{"compound": "hexagonal Zr2GaN", "space_group": "P6_3/mmc", "system": "Pb-on-Zr substitution, site fraction 1/16", "method": "DFT-LDA", "remark": "doubtful: it includes the strain energy of another functional's geometry", "substitution energy [eV]": 3.91}
{"compound": "mitrofanovite Pt3Te4", "system": "Al-on-Pt substitution (next to 3 Pt and 3 Te), site fraction 1/12", "method": "PET-OMAD-S (machine-learned potential)", "substitution energy [eV]": -0.05}
{"compound": "tetragonal Sr2Ir2GaSi", "space_group": "P4mm", "method": "r2SCAN meta-GGA", "density of states within about 0.4 eV of the Fermi level [states/eV per atom]": 0.452}
{"compound": "LaCuAuGe2", "space_group": "I-4m2", "system": "(100) surface, 8.5 Å film", "method": "r2SCAN meta-GGA", "mean distance to the nearest neighbour [Å]": 2.629, "distance between the film's outermost nuclei [Å]": 7.159, "shortest distance between two atoms [Å]": 2.473}
{"compound": "Ru2Co2NiAl5", "system": "thin film exposing the (11-20) face, thickness ≈ 8 Å, indices referred to the ordered cell, Ga substituted for the outermost Al", "method": "GGA-PBEsol", "theoretical band gap [eV]": 0.00}
{"compound": "orthorhombic Ba2AuSn3", "space_group": "Fmmm", "system": "Al-on-Sn substitution (site 1 of 2), site fraction 1/12", "method": "HSE06 hybrid DFT", "density of states within about 0.4 eV of the Fermi level [states/eV per atom]": 0.303}
{"compound": "tetragonal CaRhSb2", "space_group": "P4/nmm", "method": "vdW-DF3-opt1", "theoretical band gap [eV]": 0.00}
{"compound": "Cd3ZnS4", "space_group": "Amm2", "system": "neutral Zn-on-Cd antisite (site 1 of 2), 32-atom cell", "method": "HSE06 hybrid DFT", "theoretical widest gap near the Fermi level [eV]": 2.243, "theoretical gap between filled and empty levels [eV]": 2.243}
{"compound": "tetragonal TaAu", "space_group": "P4/mmm", "method": "HSE12s", "theoretical band gap [eV]": 0.00}
{"compound": "VMn3Te8", "system": "sheet", "method": "r2SCAN meta-GGA", "lattice constant a [Å]": 7.620, "height between the outermost atoms [Å]": 3.181}
{"compound": "orthorhombic Zr3Ti3Au2", "space_group": "Pmm2", "system": "neutral vacancy on the Au sublattice (site 1 of 2), 32 atoms/cell", "method": "HSE06 hybrid DFT", "density of states within about 0.4 eV of the Fermi level [states/eV per atom]": 0.681}
{"compound": "Pb2TiNbO6", "space_group": "P4/mmm", "system": "Hf substituting for Ti, 1 in 4", "method": "r2SCAN meta-GGA", "lattice constant a [Å]": 4.026, "lattice constant c [Å]": 8.045, "mean distance from the doped site to its 6 nearest neighbours [Å]": 2.062, "change in volume per atom [%]": 1.810}
{"compound": "cubic CoNiAs", "space_group": "F-43m", "system": "(110) surface, slab thickness = 5.7 Å", "method": "r2SCAN meta-GGA", "mean distance to the nearest neighbour [Å]": 2.273, "distance between the film's outermost nuclei [Å]": 3.930, "shortest distance between two atoms [Å]": 2.244}
{"compound": "cubic MnCo2Al", "space_group": "Fm-3m", "system": "Ti-on-Mn substitution, site fraction 1/8", "method": "PET-OMat-S (machine-learned potential)", "substitution energy [eV]": -1.08}
{"compound": "monoclinic Hf2NiP", "space_group": "P2_1/m", "method": "GGA-PBEsol", "shortest distance between two atoms [Å]": 2.271}
{"compound": "tetragonal TiCoAl", "space_group": "I4mm", "method": "HSE06 hybrid DFT", "density of states within about 0.4 eV of the Fermi level [states/eV per atom]": 0.608}